Computed values

With vdW-DF2, we obtain for the SiH<sub>2</sub>Cl<sub>2</sub>/β-Mo<sub>2</sub>N(001) adsorption system, bare surface (adsorbed as the whole molecule, 0.69 per square nanometre) (remark: the slab relaxes otherwise than in r2SCAN+rVV10; the surface is metastable, as it has a lower form; at best metastable, as a reacted form is lower in r2SCAN+rVV10) a shortest interfacial Si-N bond, adsorbate Si to substrate N of 1.76 angstrom.

Calculations on a surface Si atom (bonded to 3 Ge, and to O of the adsorbate; 2.8 Å below the adsorbate-free surface's top heavy atom) beside reacted H2O2 (split into O (on Si), OH (on Si) and H2O (with OH from the slab, with no bond to the surface)) on Si<sub>0.5</sub>Ge<sub>0.5</sub>(100) surface with OH bound to the Si atom and H to the Ge atom of each dimer, on alternating sides of the row (areal coverage of 0.82 per square nanometer) with r2SCAN ΔSCF on r2SCAN+rVV10 geometries (remark: one random arrangement of the alloy; other products may be lower) yield a Si 2p3/2 binding energy (referenced to the vacuum level of the adsorbate-free surface, calibrated to one measured line) of 104.55 eV, a Si 2p3/2 CLS relative to the substrate component of 0.92 eV, a Si 2p3/2 core-level shift excluding final-state screening, relative to the same line of the substrate of 0.62 eV and a Si 2p3/2 final-state shift vs. the substrate line of 0.30 eV.

With DFT-HSE06, we obtain for Al-Ta co-doped m-Hf<sub>0.5</sub>Zr<sub>0.5</sub>O<sub>2</sub> (P21/c), 12.5 cat% Al and 12.5 cat% Ta (fully relaxed, single Hf<sub>12</sub>Zr<sub>12</sub>Al<sub>4</sub>Ta<sub>4</sub>O<sub>64</sub> SQS) (remark: not checked against measurements) a mean optical dielectric constant of 4.36.

With DFT-HSE06, we obtain for Na on Si's site in diamond cubic Si (Fd-3m) a max. stable charge state q of 1 e.

Calculations on one adsorbed W atom on an Cu(110) substrate with RPBE (remark: the same calculation in r2SCAN+rVV10 missed its lab check on barriers; the adatom is metastable, as it's lower once it enters or rearranges the surface; functionals disagree on its spin) yield an adatom migration barrier for hopping in the most favourable direction of 0.065 eV, a second-lowest directional hopping barrier for surface diffusion of 1.617 eV and an exchange diffusion barrier with a surface atom of 0.065 eV.

Calculations on AlCl<sub>2</sub>* dissociation to AlCl* + Cl* at the (211) surface of rhodium with harmonic transition-state theory on r2SCAN+rVV10//rev-vdW-DF2 (remark: the same calculation in rev-vdW-DF2 missed its lab check on barriers; the slab's lower magnetic state isn't used) yield a log₁₀ of the forward rate constant k<sub>f</sub> (s⁻¹) at 200 °C of 11.7, a log₁₀ of the forward rate constant k<sub>f</sub> (s⁻¹) at 300 °C of 11.8, a log₁₀ of the forward rate constant k<sub>f</sub> (s⁻¹) at 400 °C of 11.9 and a log10 of the backward rate constant in site⁻¹ s⁻¹ at 300 °C and unit coverages of 8.5.

Calculations on an isolated pair of neutral H and Mo atoms (lowest electronic state found) with scalar-relativistic r2SCAN yield a HOMO energy at 0.25 Å of -4.00 eV, a HOMO energy at 0.3 Å of -4.27 eV, a HOMO energy at 0.35 Å of -4.70 eV, a HOMO energy at 0.4 Å of -4.69 eV, a HOMO energy at 0.45 Å of -4.55 eV and a HOMO energy at 0.5 Å of -4.42 eV.

With r2SCAN+rVV10, we obtain for polar orthorhombic Hf<sub>0.5</sub>Zr<sub>0.5</sub>O<sub>2</sub> (space group 29) with cation-site Sr at 3.12% and compensating O vacancies on 1.56% of the O sublattice (ε<sub>biax</sub> = -3%, (001) film, one Zr<sub>16</sub>Hf<sub>15</sub>SrO<sub>63</sub> SQS, monodomain, axes: 1 long, 3 along P (P = 0 in fluorite)) (remark: not checked against measurements) a stiffness matrix element C11 of 459 GPa, a stiffness matrix element C22 of 370 GPa, a stiffness matrix element C33 of 411 GPa, a stiffness matrix element C23 of 150 GPa, a stiffness matrix element C13 of 148 GPa and a stiffness matrix element C12 of 210 GPa.

Calculations on the point defect Sb<sub>In</sub> in wurtzite indium nitride (P6<sub>3</sub>mc, No. 186) (defect charge +2, conc. 1E20 cm-3, w/o free-carrier scattering, directional avg.) with PBEsol (partly with r2SCAN force constants) + T-matrix and Boltzmann transport (remark: the same calculation in r2SCAN missed its lab check on dopants that give free carriers; the defect's scattering is probably a little low; the host's gap nearly or wholly closes in this functional) yield a suppression of the phonon thermal conductivity at 300 K of 31 % and an added lattice thermal resistivity Δ(1/κ<sub>L</sub>) at 300 K of 4.1 m K/kW.

Calculations on the (4 3 -1) face of cubic ruthenium aluminide (Pm-3m, No. 221) (unreconstructed (110) vicinal) with LDA on rescaled PBEsol geometries (remark: not checked against measurements) yield a surface energy of 2.9 J/m2.

With r2SCAN+rVV10, we obtain for the reaction AsH3(g) → AsH2* + H* (dissociative adsorption) at the two atoms of one dimer (bare Ge and bare Ge) on adsorbate-free Ge(001)-(2×1) (2.56 nm² surface cell) (remark: this method missed its lab check on barriers) a transition-state energy relative to the adsorbed state of 0.70 eV, a ΔE‡ measured from the infinitely separated reactants of -0.12 eV and a reverse reaction barrier of 1.64 eV.

Calculations on a full inhibitor layer of thiophene (bound by thiophene → C4H3S* + ½ H2) on bare TiN(100) slab (supercell area 1.78 nm², surface density 3.9 molecules per nm²) with optB88-vdW//r2SCAN+rVV10 (remark: r2SCAN+rVV10 missed its lab check on layers' densities and losses; its electronic state is in doubt; this layer may not form) yield a layer-averaged reaction energy per molecule of -0.46 eV and a reaction energy of re-inserting the least stable molecule into the layer of -0.49 eV.

Calculations on a Ga atom (neighbours O at 1.79, 1.80 and 1.90 Å; H at 1.62 Å; nearest metal Zn at 3.00 Å; 1.62 Å from the defect) at an O vacancy holding two H (charge 0; as two H on metals; the missing O was bonded to 2 Ga and 1 Zn; nearest metals Ga at 1.7 Å, Ga at 1.9 Å, Zn at 2.0 Å, Zn at 3.8 Å and In at 3.9 Å) in amorphous-phase InGaZnO<sub>4</sub> with LAK ΔSCF on r2SCAN geometries (remark: not checked against measurements; a learned potential made the glass) yield a Ga 2p core-level shift (CLS) from the mean Ga binding energy in the pristine film of 0.17 eV.

Calculations on the intermediate in the aqueous oxidation of the Si-Si bond of Si(OH)3-SiH3 (a cluster model of silicon) by H2O2 with H3O⁺ (3 further explicit waters, etchant at 1 mol/L, its parts already together, multistep oxidation; at this point: adduct) with ωB97M-V/SMD//B3LYP-D4 yield a Wiberg bond order between the central Si and the leaving Si of 0.89, an IAO net charge q(Si) of the central atom of 1.50 e and an IAO-derived partial atomic charge on the Si being displaced of 0.31 e.

With transition-state theory on rev-vdW-DF2//r2SCAN+rVV10, we obtain for the reaction O-H* + Mo(MeCp)(CO)2(NO) → O-Mo(CO)2(NO)* + MeCpH (Mo(MeCp)(CO)2(NO) = dicarbonyl(methylcyclopentadienyl)(nitrosyl)molybdenum) at a full inhibitor layer of (dimethylamino)trimethylsilane (bound by SiMe3(NMe2) + H* → SiC3H9* + C2H7N; 2.7 per nm²), less one molecule per cell, on amorphous Al<sub>2</sub>O<sub>3</sub> with 7.2×10¹⁴ OH/cm² (surface cell area 1.11 nm², p = 10 Pa) (remark: not checked against measurements; an unconfirmed saddle; one patch of a glass that a learned potential made; the slab has a lower form; with estimated vibrations) a log10 of the rate constant from the adsorbed state in s⁻¹ at 250 °C of -1.8.

Calculations on the point defect Ta<sub>i</sub> in beta-molybdenum disilicide (P6<sub>2</sub>22, No. 180) with DD-RSH-CAM (remark: an unsure finite-size correction; a lower state may be missing; the guest may have taken a host atom's site; spin-orbit coupling matters here, and is left out; less sure for a partly filled d or f shell; this method missed its lab check) yield an E(+/-) - E<sub>VBM</sub> of 0.15 eV and an E<sub>CBM</sub> - E(+/-) of 0.21 eV.

With rev-vdW-DF2, we obtain for the reaction BN* → B* + N* on Si-terminated PtSi(011) (axes b < a < c) (remark: this method missed its lab check; the surface itself rearranges; the barrier may be far too high, as the path may not begin at the reactant's lowest pose) an activation barrier relative to the adsorbed reactant of 2.75 eV.

Calculations on O* on β-Si<sub>3</sub>N<sub>4</sub>(0001) covered with 6.0 NH<sub>2</sub> and 6.0 NH per nm² (surface concentration 0.67E14 cm-2) with CCSD(T)-corrected RPA+rSE//r2SCAN+rVV10 (remark: not checked against measurements; at best metastable, as a reacted form is lower in r2SCAN+rVV10) yield an adsorption energy, defined as E(adsorbate/surface) − E(surface) − E(free adsorbate) of -2.21 eV.

With r2SCAN with HSE06 band edges + a polaron self-interaction correction, we obtain for La on Al's site in YAG (Y3Al5O12) (Ia-3d) (on the 16a site with 6 O neighbours at a mean 1.92 Å, in the growth that favours it most, with chemical potentials relative to the elements of -7.91 eV for La and -6.85 eV for Al) (remark: not converged with the cell's size; not checked against measurements) a charge-state +1 formation energy (E<sub>F</sub> at the VB maximum) of 2.11 eV.

Calculations on the reaction MoF6 → MoF5* + F* on wurtzite CoO(0001) with 5.7 bridging OH per nm² (a model of cobalt's native oxide) (1.40 nm² cell, gas at 10 Pa) with transition-state theory on optB88-vdW//r2SCAN+rVV10 (remark: r2SCAN+rVV10 missed its lab check on sticking probabilities; a higher saddle may lie on the way; a lower path may exist; a structure isn't fully relaxed; other bonds change too; the saddle may be that of another motion; this method nearly closes the oxide's gap) yield a log10 of the back-reaction rate constant in s⁻¹ at 250 °C of 8.6.

Calculations on one H2O molecule in vitreous Sc<sub>2</sub>O<sub>3</sub> (static, min.-energy site, 1 cell, d(center–nearest atom) = 1.94 Å in pristine glass, min. contact d(H···O) = 1.26 Å) with r2SCAN+rVV10 (remark: a learned potential made the glass; bonds of the glass change; for the intact gas, which may also react with the glass) yield an ω<sub>harm</sub> of the guest (7th highest mode, fixed host) of 530 1/cm, an ω<sub>harm</sub> of the guest (8th highest mode, fixed host) of 490 1/cm and an ω<sub>harm</sub> of the guest (9th highest mode, fixed host) of 300 1/cm.

With optB88-vdW//r2SCAN+rVV10, we obtain for the reaction Hf(MeCp)2Me(OMe) → C14H19HfO* + H* (by C-H scission; Hf(MeCp)2Me(OMe) = methoxo(methyl)bis(methylcyclopentadienyl)hafnium) at a full inhibitor layer of butylphosphonic acid (bound by BuPO3H2 → PC4H10O3* + ½ H2; 5.4 per nm²), less one molecule per cell, on bare W(110) (1.48 nm² cell) (remark: not checked against measurements; from a constrained structure, not a true saddle; the reference layer relaxed to a lower form) a transition-state level, with the zero of energy at the separated reactants of 3.85 eV, a ΔE‡ (from the adsorbed state) of 4.71 eV and an increase in TS energy caused by the inhibitor, relative to the uninhibited surface, each at its best site of 6.08 eV.

With harmonic transition-state theory on RPBE//rev-vdW-DF2, we obtain for the reaction AlH3(N(CH3)3)* → AlH2(N(CH3)3)* + H* on Al/Ni-terminated NiAl(110) precovered with 8.5 CO per nm² (0.94 nm² cell) (remark: the saddle has no imaginary mode on a rigid slab; the layer rearranges into a higher form than its reference, and a lower one may exist; may be too fast, as any rise to the separated fragments isn't counted) a log₁₀ of the reaction probability per gas-surface collision at 300 °C, without blocking by the layer of -18.4.

Calculations on a Si atom (bonded to 4 O at 1.60 to 1.63 Å; 5.2 Å into the amorphous SiO2 from the interface) in a stack of SiO2 on Si(001) under 1.5% biaxial tension with r2SCAN ΔSCF on HSE06 geometries (remark: atoms' shifts narrowly missed their lab check; one small model of the interface; the frozen core made Si's shifts 12% too large in test molecules; includes this model's interface dipole) yield a Si 2p binding energy shift relative to the average inside the Si layer of 4.46 eV.